Task: estimate the DFT-HSE06 result for triclinic BaBO3 (P1, triclinic) (under 1.5 GPa).
Answer: calculated minimum direct band gap 5.810 eV

Task: estimate the PET-MAD-S 1.6 (machine-learned potential) result for In3AlN3As (Pm) (remark: without LO-TO splitting).
Answer: highest phonon wavenumber at q = 0 (without LO–TO splitting) 655 cm-1

Task: estimate the rVV10 result for monoclinic LiH2I (P2_1/m, monoclinic) (remark: doubtful).
Answer: hole conductivity effective mass (directional harmonic mean) 0.721 m_e

Task: estimate the DFT (LDA) result for tetragonal Li4OI2 (I4/mmm, tetragonal) (at the lattice parameters of Li4OBr2).
Answer: calculated minimum direct band gap 4.436 eV

Q: What does DFT-HSE06 give for cubic Rb2NaCaF6 (Fm-3m, cubic) (remark: doubtful: the average over energy may be far from the value at the Fermi level itself, and can even change the other way)?
A: The electronic density of states near the Fermi level (within about 0.2 eV) is 1.345 states/eV per atom.

Q: What does DFT-PBEsol give for Sr2N2Cl (C2/c) (-3% biaxial strain in the (001) plane, other dimensions held)?
A: The electronic density of states near the Fermi level (within about 0.2 eV) is 0.431 states/eV per atom, the elastic strain energy is 13.78 meV per atom and the mean in-plane stress σ∥ (positive = tensile) is -4.162 GPa.

Q: What does rev-vdW-DF2 give for cubic NaSrZnBi (F-43m, cubic)?
A: The E_form is -0.46 eV/atom.

Q: What does SevenNet-l3i5+D3(BJ) (machine-learned potential) give for orthorhombic Zn2ZrO4 (Imma, orthorhombic) (remark: without LO-TO splitting)?
A: The highest phonon wavenumber at q = 0 (without LO–TO splitting) is 641 cm-1.

Q: What does PET-OMat-S (machine-learned potential) give for Ta2Nb2Pt (Cm)?
A: The compression modulus is 197 GPa.

Task: estimate the r2SCAN+rVV10 result for Mo3TaSe6Te2 (P2/m).
Answer: lowest optical-branch frequency at the BZ center (negative for an imaginary mode) -222.5 cm-1

Task: estimate the MACE-MPA-0 (machine-learned potential) result for orthorhombic Ta3Nb3Mo2WMn3 (Imm2, orthorhombic).
Answer: transverse acoustic velocity vT in polycrystalline form 2.768 km/s and θD^el 368.9 K

Task: estimate the DFT-HSE06 result for BaAuGa2Si (I4mm).
Answer: electronic density of states near the Fermi level (within about 0.2 eV) 0.352 states/eV per atom

Q: What does PBEsol+D3(BJ) give for tetragonal BaMgO2 (P4/nmm, tetragonal) (under 8 GPa)?
A: The calculated minimum direct band gap is 2.941 eV.

Task: estimate the DFT-PBEsol result for stannite Cu2CdSiTe4.
Answer: average volume per atom 27.3 Å³/atom

Task: estimate the DFT-r2SCAN result for triclinic CdNSe2S (P-1, triclinic).
Answer: electronic density of states near the Fermi level (within about 0.4 eV) 0.183 states/eV per atom

Q: What does SevenNet-0 (machine-learned potential) give for rhombohedral ScPt2Ga4 (R-3m, rhombohedral)?
A: The compression modulus is 116 GPa.

Task: estimate the PET-OMAD-S (machine-learned potential) result for orthorhombic NbAu (Cmme, orthorhombic).
Answer: E_form -0.12 eV/atom

Task: estimate the PET-OMat-S (machine-learned potential) result for monoclinic CsRbTl2Hg2S4 (P2, monoclinic) (+0.5% biaxial strain parallel to (001)).
Answer: average volume per atom 39.1 Å³/atom

Task: estimate the DFT-PBEsol result for Y2Zn6Mg (P-3m1).
Answer: E_form -0.27 eV/atom

Task: estimate the PET-MAD-S 1.6 (machine-learned potential) result for triclinic AlGaNP (P1, triclinic) (+2.25% strain along the [100] axis, no transverse cell relaxation) (remark: without LO-TO splitting).
Answer: highest phonon wavenumber at q = 0 (without LO–TO splitting) 671 cm-1

Q: What does DFT-r2SCAN give for monoclinic PbSnTeSe (P2_1/m, monoclinic) (+3.6% shear deformation between [100] and [010])?
A: The elastic strain energy is 3.664 meV per atom and the τ is 1.039 GPa.

Task: estimate the DFT-PBEsol result for monoclinic Pb6SeSTe4 (C2/m, monoclinic).
Answer: average volume per atom 31.1 Å³/atom

Q: What does DFT-HSE06 give for delafossite PdCoO2 (R-3m, rhombohedral) (+1.5% uniaxial strain parallel to [1-100])?
A: The average volume per atom is 10.2 Å³/atom.

Q: What does DFT-r2SCAN give for tetragonal GaAl4P5 (I-4, tetragonal) ((001) in-plane biaxial strain of +1.6%, no out-of-plane cell relaxation)?
A: The average nearest-neighbor distance is 2.392 Å, the minimum distance from Ga to its nearest neighbors is 2.395 Å and the first-shell Ga bond distance (max.) is 2.395 Å.

Task: estimate the DFT-PBEsol result for RuRhGaGe (F-43m).
Answer: electronic density of states near the Fermi level (within about 0.2 eV) 0.262 states/eV per atom, mean Fermi speed 3.892 10⁵ m/s, isotropic shear modulus μ (Hill approximation) 70.25 GPa, E_Hill 190.5 GPa, elastic modulus C11 343.1 GPa and elastic modulus C12 159.5 GPa

Task: estimate the DFT (LDA) result for tetragonal VPd2Au (P4/mmm, tetragonal).
Answer: average volume per atom 14.4 Å³/atom

Task: estimate the r2SCANh result for monoclinic Al2Te3Se2 (Cm, monoclinic).
Answer: calculated band-gap energy 1.79 eV

Q: What does optPBE-vdW give for hexagonal Ti3Ni2Zn3 (P-62m, hexagonal)?
A: The average volume per atom is 14.7 Å³/atom.

Q: What does DFT-PBEsol give for tetragonal Pb2AlNbO6 (P4/mmm, tetragonal)?
A: The calculated band-gap energy is 0.81 eV.

Q: What does HSE06+BSE give for Mg2BeS3 (Cc) (+3% shear strain between [010] and [001])?
A: The n(589 nm) with excitonic effects is 2.362.

Task: estimate the TASK result for CdSn3O4 (Pmm2) (on the lattice of MgSn3O4).
Answer: calculated minimum direct band gap 1.869 eV

Q: What does MACE-MPA-0 (machine-learned potential) give for monoclinic Ba3RhO6 (C2/m, monoclinic) (remark: not the ground state)?
A: The lowest optical-branch frequency at the BZ center (negative for an imaginary mode) is 75.18 cm-1.